DFT results

Formula  Space group  Case  Theory  Remark  Result
monoclinic Au3GaSn(100) slab  #11  10.9 Å thin film  LDA  doubtful: it includes the strain energy of another functional's geometry  surface energy 0.68 J/m²
RuSnSe  -  (010) film, ~9 Å thick, indexed on the ordered crystal's axes  MS1  -  DOS within ~0.2 eV of EF 0.575 states/eV per atom
monoclinic CoAgCu  #12  neutral Co vacancy, cell size N_atoms = 36  BEEF-vdW  -  DOS within ~0.4 eV of EF 0.757 states/eV per atom; spin polarization near EF -55.23 %; total spin moment ms of the cell 17.05 μB; highest spin magnetic moment among all atomic sites 1.656 μB
RuPdAs  F-43m  Ge substituting for As, 1 in 16  HSE06  -  DOS within ~0.4 eV of EF 0.371 states/eV per atom